Simulation summary

Compound & Space group & Case & Theory & Remark & Result \\
\hline
intermetallic TiRu$_4$In & F$\bar{4}$3m, No. 216 & - & r2SCAN meta-GGA & - & DOS within ~0.2 eV of E$_F$ 1.056 states/eV per atom; shear modulus (VRH average) 54.56 GPa; E$_{Hill}$ 151.5 GPa; elastic stiffness constant C$_{11}$ 280.4 GPa; elastic stiffness constant C$_{12}$ 199.4 GPa; elastic stiffness constant C$_{44}$ 66.59 GPa \\
intermetallic Ta$_5$W$_4$ & P$\bar{3}$m1, No. 164 & - & PET-OMat-S (machine-learned potential) & without LO-TO splitting & highest optical phonon frequency at Γ 183 1/cm \\
intermetallic PdCuSn$_4$ & P4/mmm, No. 123 & -0.75% strain applied along the [001] axis & r2SCAN meta-GGA & - & volume per atom 22.3 Å³ per atom \\
intermetallic Ba$_2$ZnBi$_2$ & Ibam, No. 72 & - & GGA-PBEsol & doubtful: the gap is so narrow that the bands may be crossed or inverted & calculated VBM–CBM gap 0.05 eV \\
lanthanum gold nitride La3AuN3 & No. 123 & - & HSE06 hybrid DFT & - & DOS within ~0.2 eV of E$_F$ 0.222 states/eV per atom; shear modulus (VRH average) 70.09 GPa; E$_{Hill}$ 177.8 GPa; elastic stiffness constant C$_{11}$ 205.5 GPa; elastic stiffness constant C$_{12}$ 83.67 GPa; elastic stiffness constant C$_{13}$ 72.62 GPa \\
As$_3$Ga$_5$InP$_3$ & Pmm2, No. 25 & - & r2SCAN meta-GGA & - & electron band mass 0.08 m₀ \\
lithium zirconium iridium silicide LiZrIrSi & F$\bar{4}$3m, No. 216 & - & r2SCANh & - & calculated VBM–CBM gap 2.24 eV \\
CuO$_3$Si & Pmma, No. 51 & - & r2SCAN+rVV10 & not the ground state & largest atomic spin magnetic moment 0.696 μ_B \\
AsB$_3$P$_2$ & Pmm2, No. 25 & - & GW (G0W0@PBE) & - & calculated VBM–CBM gap 1.75 eV \\
cadmium zinc selenide CdZn$_6$Se$_7$ & R3m, No. 160 & ε$_{biax}$ = +0.75% in the (0001) plane & r2SCAN+D3(BJ) & - & electron band mass 0.12 m₀ \\
intermetallic Ni$_8$Mg & I4/mmm, No. 139 & using the Ni$_8$Al cell parameters & HISS & - & DOS within ~0.2 eV of E$_F$ 0.203 states/eV per atom; spin polarisation of the electronic states near the Fermi level -1.14 %; largest atomic spin magnetic moment 0.795 μ_B \\
Cd$_2$LaNSi & Cmcm, No. 63 & - & MS1 & - & DOS within ~0.2 eV of E$_F$ 0.218 states/eV per atom \\